Simulation summary

2H-AlN, nitrogen-on-aluminum antisite defect (N_Al), Cs-symmetric defect, net charge 0; r2SCAN; mean separation of the defect's nitrogen atom from 3 neighbouring nitrogen atoms 1.566 Å; total magnetic moment (spin contribution) 0 μB